Compound & System & Method & Separation between the lithium atom and each of its 4 nearest carbon atoms [Å] & Harmonic lithium–carbon stretch constant for the 4 closest carbon atoms [eV/Å²] & Separation between the lithium atom and each of its 6 nearest silicon atoms [Å] & Harmonic lithium–silicon stretch constant for the 6 closest silicon atoms [eV/Å²] \\
\hline
4H-CSi & interstitial Li atom, 4H polytype, charge state +1 & r2SCAN meta-GGA & 1.89 & 5.1 & 2.26 & 4.9 \\